Simulation summary

the gas-phase ligand exchange HfHCl3 + SiH4 → HfH2Cl2 + SiH3Cl; transition-state theory with Eckart tunneling on CCSD(T)//ωB97X-D3(BJ) (remark: not checked against measurements; its basis overbinds saddles with such heavy atoms, so the barrier is probably too low); log₁₀[k$_{∞}$(100 °C)/(cm³ molec⁻¹ s⁻¹)] -28.9; log₁₀[k$_{∞}$(200 °C)/(cm³ molec⁻¹ s⁻¹)] -25.7; log₁₀[k$_{∞}$(300 °C)/(cm³ molec⁻¹ s⁻¹)] -23.5; log₁₀[k$_{∞}$(400 °C)/(cm³ molec⁻¹ s⁻¹)] -22.0
AlN (aluminium nitride), complex formed by a C dopant on a N site and a Zr dopant on an Al site (CN–ZrAl), charge -1, spin 1/2, about Cs symmetry, nucleus: Al with 4 N at 1.84 to 1.90 Å, 3.22 Å from the atom with the most spin, mean of 2 alike; r2SCAN on HSE06 geometries (remark: the isotropic part lacks core polarization); ²⁷Al Fermi contact coupling A$_{iso}$ 52.6 MHz; ²⁷Al dipolar hyperfine coupling b (A$_{∥}$ = a$_{iso}$ + 2b) 2.25 MHz
TiSi (titanium monosilicide) (space group No. 62), Cu diffusion by exchange with a vacancy, substituting for Si, with an Si vacancy partner, cell setting b < c < a, rich conditions bounded by the elemental phases or by spontaneous vacancy formation, other compounds neglected; PBEsol on r2SCAN geometries (remark: the same calculation in r2SCAN missed its lab check; an upper bound; diffusion in real samples may be far faster); Q with thermal equilibrium vacancies (Ti-rich limit) 4.20 eV; Q with thermal equilibrium vacancies (Si-rich limit) 5.90 eV
gaseous SiO2, name: silicon dioxide; G0W0@ωB97X-D3(BJ)//ωB97X-D3(BJ); binding energy of the occupied level numbered 1 from the HOMO, degenerate sets counted once 12.8 eV; binding energy of the occupied level numbered 2 from the HOMO, degenerate sets counted once 14.0 eV; binding energy of the occupied level numbered 3 from the HOMO, degenerate sets counted once 14.1 eV; binding energy of the occupied level numbered 4 from the HOMO, degenerate sets counted once 16.2 eV
(Zn, Zr) co-doped layered hexagonal AlN with 8.33% Zn and 8.33% Zr on the cation sites, layers held flat, -1% biaxial strain relative to the wurtzite phase's (0001) plane, one Al$_{40}$Zn$_{4}$Zr$_{4}$N$_{48}$ SQS cell; r2SCAN+rVV10; mean q$_{B}$(Al) 2.52 e; mean q$_{B}$(Zn) 1.11 e; mean q$_{B}$(Zr) 2.29 e; mean q$_{B}$(N) -2.38 e
bare Mo(110), band of the C-H stretch of CH bonded to two C and N (2 modes per cell) at the reacting site after the step SiH3(NiPr2) → SiH3* + NiPr2*, 1.1 nm² cell; rev-vdW-DF2 (remark: not checked against measurements; the product may have lower forms); infrared intensity I$_{⊥}$ (per cell, field perpendicular to the surface plane) 77 km/mol
GaAs (gallium monoarsenide), complex formed by a Si dopant on an As site and a Si dopant on an As site (SiAs–SiAs), charge -1, spin 1/2, about C2v symmetry, nucleus: As with 4 Ga at 2.45 to 2.49 Å, 4.01 Å from the atom with the most spin, mean of 2 alike; PBEsol on HSE06 geometries (remark: probably depends on the cell's size; the isotropic part lacks core polarization; in a test radical the isotropic part was over 25% off the all-electron value); isotropic part of the ⁷⁵As hyperfine interaction 15.3 MHz; ⁷⁵As anisotropic HFCC (A∥ − A$_{iso}$)/2 15.4 MHz
W substituting for Cu at the coincidence interface of Al-terminated θ-CuAl2(001) with N-terminated WC-type TaN(0001), one solute atom per 1.08 nm², matched at 3:15 surface cells, rotated by 15°, TaN strained by 0.1% and -3.7%; r2SCAN (remark: not checked against measurements; an idealized interface, with no sites tried inside the TaN; the fracture surfaces are metastable; a lower, rearranged form isn't counted; may depend strongly on the coverage; the conductor would break within itself first); free surface segregation energy, bulk CuAl$_{2}$ substitutional site → CuAl$_{2}$ fracture surface (negative when surface-bound) -1.67 eV